We ran LAK on CsHgBr₃ (space group Pm-3m, cubic) (geometry optimized at the r²SCAN level) (remark: without dispersion, so weakly bound layers or chains may lie too far apart; its Fermi surface is small, so slight doping could change this greatly) and found that its product ρλ of resistivity and mean free path (constant mean free path) is 230 ×10⁻¹⁶ Ω m².
When ZrCo₆Ge₆ (space group P6/mmm, hexagonal) (geometry optimized at the r²SCAN level) is calculated with DFT-r2SCAN, the product ρλ of resistivity and mean free path (constant mean free path, along a) is 31.5 ×10⁻¹⁶ Ω m², the product ρλ of resistivity and mean free path (constant mean free path, along c) is 7.59 ×10⁻¹⁶ Ω m² and the product ρλ of resistivity and mean free path (constant mean free path, from the conductivity's mean over directions) is 15.4 ×10⁻¹⁶ Ω m².
When La₃Tl₅ (space group Cmcm, orthorhombic) (r2SCAN-relaxed structure, b < a < c) is calculated with DFT-PBEsol, the product ρλ of resistivity and mean free path (constant mean free path, along a) is 29.5 ×10⁻¹⁶ Ω m², the product ρλ of resistivity and mean free path (constant mean free path, along b) is 34.9 ×10⁻¹⁶ Ω m², the product ρλ of resistivity and mean free path (constant mean free path, along c) is 26.9 ×10⁻¹⁶ Ω m² and the product ρλ of resistivity and mean free path (constant mean free path, from the conductivity's mean over directions) is 30.1 ×10⁻¹⁶ Ω m².
When NaAuGe (space group Imm2) (r2SCAN structure, axes a < b < c) is calculated with DFT-r2SCAN, the product ρλ of resistivity and mean free path (constant mean free path, along a) is 12.9 ×10⁻¹⁶ Ω m², the product ρλ of resistivity and mean free path (constant mean free path, along b) is 37.1 ×10⁻¹⁶ Ω m², the product ρλ of resistivity and mean free path (constant mean free path, along c) is 18.9 ×10⁻¹⁶ Ω m² and the product ρλ of resistivity and mean free path (constant mean free path, from the conductivity's mean over directions) is 19.0 ×10⁻¹⁶ Ω m².
When Sc₃Ni₂Si₃ (space group Cmcm, orthorhombic) (r2SCAN-optimized geometry with lattice parameters a < b < c) is calculated with DFT-HSE06, the product ρλ of resistivity and mean free path (constant mean free path, along a) is 23.5 ×10⁻¹⁶ Ω m², the product ρλ of resistivity and mean free path (constant mean free path, along b) is 25.1 ×10⁻¹⁶ Ω m², the product ρλ of resistivity and mean free path (constant mean free path, along c) is 45.1 ×10⁻¹⁶ Ω m² and the product ρλ of resistivity and mean free path (constant mean free path, from the conductivity's mean over directions) is 28.7 ×10⁻¹⁶ Ω m².
We ran r²SCAN with spin–orbit coupling on La₆Pd₁₃Zn₄ (space group Im-3m, cubic) (geometry optimized at the r²SCAN level) and found that its product ρλ of resistivity and mean free path (constant mean free path) is 28.1 ×10⁻¹⁶ Ω m².
We ran DFT-HSE06 on BaZn2Si2 (space group I4/mmm) (r2SCAN structure) and found that its product ρλ of resistivity and mean free path (constant mean free path, along a) is 27.5 ×10⁻¹⁶ Ω m², its product ρλ of resistivity and mean free path (constant mean free path, along c) is 40.5 ×10⁻¹⁶ Ω m² and its product ρλ of resistivity and mean free path (constant mean free path, from the conductivity's mean over directions) is 30.8 ×10⁻¹⁶ Ω m².
When Pd4S (space group P-421c) (r2SCAN structure) is calculated with DFT-r2SCAN, the product ρλ of resistivity and mean free path (constant mean free path, along a) is 17.8 ×10⁻¹⁶ Ω m², the product ρλ of resistivity and mean free path (constant mean free path, along c) is 34.0 ×10⁻¹⁶ Ω m² and the product ρλ of resistivity and mean free path (constant mean free path, from the conductivity's mean over directions) is 21.2 ×10⁻¹⁶ Ω m².